DFT results

| formula | symmetry | method | result | expt. |
|---|---|---|---|---|
| Mg3TaN3F | Pm-3m | r²SCAN | modulus of rigidity 143 GPa; modulus of elasticity in tension 347 GPa | - |
| Hf3B2N2 | R-3m | r²SCAN | ΔEf -1.53 eV per atom | - |
| Cu3Ta | P4/mmm | r²SCAN | mean atomic volume 13.2 A^3/atom | - |
| cinnabar mercury telluride | - | r2SCAN+D4 | crystallographic density Dx 8.66 g/cm^3 | HgTe (F-43m): density 8.17 g/cm³ |
| Ba4SnP4 | P-43n | HSE | calculated min. direct gap 1.70 eV | - |
| Cs3As7 | Cmc21 | r²SCAN | net magnetic moment μ 0.00 μB/atom | - |
| Ge3Se2 | P-3m1 | HSE | calculated E_gap 0.00 eV | - |
| orthorhombic molybdenum trioxide | - | rev-vdW-DF2 | ΔEf -2.02 eV per atom | formation enthalpy -180.3 kcal/mol (orthorhombic MoO3 type, 298 K) |